DFT results

DFT (r2SCAN) predicts that substitutional Ca on the Li site in ferroelectric LiNbO₃ [R3c, No. 161] (remark: this charge state isn't settled) has a nearest-neighbour Ca–O distance, charge state 0 of 2.18 angstrom and a Ca off-site displacement, q = 0 of 0.32 angstrom.